DFT results

At the DFT (PBE) level, the (001) surface of Ge2Si3 in C2/m (5.4 Å film, hydrogen-capped) shows an electron affinity χ of 3.16 eV.